{"compound": "gold gallium selenide (AuGaSe2)", "space_group": "P4_2/m", "system": "(101) surface, 4.4 Å film", "method": "EV93", "E_vac − E_CBM [eV]": 3.06}
{"compound": "strontium iridium nitride (Sr2IrN2)", "space_group": "I4/mmm", "system": "(001) surface, 18.6 Å film", "method": "r²SCAN+SOC", "surface energy per unit area [J/m^2]": 0.77}
{"compound": "In3Al2BAs6", "space_group": "Cm", "method": "PET-OMAD-S (machine-learned potential)", "compression modulus [GPa]": 64}
{"compound": "intermetallic U2Co2In", "space_group": "P4/mbm", "system": "Y(U) defect, 1 in 12", "method": "DFT-PBEsol", "electronic density of states near the Fermi level (within about 0.4 eV) [states/eV per atom]": 1.683}
{"compound": "CuTa2O6 (copper(II) tantalate)", "space_group": "P-1", "system": "(100) surface, 10.9 Å film", "method": "hybrid DFT (HSE06)", "remark": "not the ground state", "VBM depth below vacuum [eV]": 7.33}
{"compound": "intermetallic Ca2Pd2Ga(010) surface", "space_group": "C2/c", "system": "8.5 Å film", "method": "hybrid DFT (HSE06)", "work function [eV]": 3.24}
{"compound": "Na2CN2 (sodium cyanamide)", "space_group": "C2/m", "system": "(100) surface, 7.1 Å film", "method": "SOGGA", "remark": "doubtful: it includes the strain energy of another functional's geometry", "surface energy per unit area [J/m^2]": 0.61}
{"compound": "Ba6Mg6As5PH6", "space_group": "P31m", "method": "vdW-DF-cx", "calculated band gap [eV]": 1.79}
{"compound": "SiO2", "space_group": "Im-3m", "system": "Ag substituting for Si, 1 in 8", "method": "TPSS", "net μ_spin per cell [Bohr magnetons]": 1, "maximum local spin moment [Bohr magnetons]": 0.331}
{"compound": "barium iron cobalt phosphide (BaFeCoP2)", "space_group": "I-4m2", "system": "V(Fe)⁰ defect, 25-atom cell, from the pure elements", "method": "vdW-DF-cx", "remark": "doubtful: it includes the strain energy of another functional's geometry", "ΔE_f [eV]": 1.67}
{"compound": "intermetallic V3W5", "space_group": "Im-3m", "system": "Sn(V) defect, 1 in 12", "method": "DFT-PBEsol", "electronic density of states near the Fermi level (within about 0.4 eV) [states/eV per atom]": 0.689}
{"compound": "CsScHgF6", "space_group": "P312", "method": "hybrid DFT (HSE06)", "remark": "doubtful", "c-axis lattice parameter [Å]": 6.274}